First-principles data

scalar-relativistic r²SCAN gives an isolated pair of neutral Rb and Cd atoms (lowest electronic state found) an energy gap between the two lowest electronic configurations found at 3.25 Å of 0.56 eV and an energy gap between the two lowest electronic configurations found at 3.5 Å of 0.71 eV.
r²SCAN+rVV10 gives a ferroelectric Pca2_1 Hf0.5Zr0.5O2(111) film sandwiched between Ru(0001) electrodes under short-circuit conditions (6 cation planes thick, ordered alloy, hcp Ru strained to fit the film, abrupt single-domain model, polarization counted from cubic fluorite, with 1/2 O added and 1/2 H added for each outermost cation at its top interface, polarized away from the top interface, planes counted from the interface that the polarization points away from) (remark: not checked against measurements) a cation–anion polar displacement along the film normal in cation plane 1 of 0.16 angstrom, a cation–anion polar displacement along the film normal in cation plane 2 of 0.15 angstrom, a cation–anion polar displacement along the film normal in cation plane 3 of 0.16 angstrom, a cation–anion polar displacement along the film normal in cation plane 4 of 0.16 angstrom, a cation–anion polar displacement along the film normal in cation plane 5 of 0.16 angstrom and a cation–anion polar displacement along the film normal in cation plane 6 of 0.20 angstrom.
PBEsol + transition-state theory with r²SCAN vibrations predicts that orthorhombic Al3Ni (Pnma) (exactly stoichiometric) (remark: the same calculation in r2SCAN missed its lab check on diffusion in compounds; leaves out a mechanism that could be faster; a lower path may exist) has an activation energy for net-transport (non-tracer) diffusion of whole formula units along the b axis at 300 °C of 2.12 eV, a log10 of the mass-transport (not tracer) diffusion coefficient of whole formula units in cm²/s at 100 °C along the b axis of -29.8, a log10 of the mass-transport (not tracer) diffusion coefficient of whole formula units in cm²/s at 300 °C along the b axis of -19.8 and a log10 of the mass-transport (not tracer) diffusion coefficient of whole formula units in cm²/s at 400 °C along the b axis of -17.0.
HSE06 on r²SCAN geometries predicts that an O atom (neighbours Ga at 1.87 Å (which has 4 O), Ga at 2.01 Å (5 O), Ga at 2.09 Å (5 O), In at 2.34 Å (6 O); 2.43 Å from the defect) at interstitial H (charge -1; as H on metal; nearest metals Ga at 1.7 Å, In at 2.3 Å, Ga at 2.5 Å, In at 2.8 Å and In at 3.1 Å) in amorphous InGaO_x (In/Ga = 1/5) (remark: such values missed their lab check; a learned potential made the glass; usually not the lowest form at this charge) has a C_Q (e²qQ/h) of ¹⁷O of -2.38 MHz and a quadrupole asymmetry parameter η of 0.14.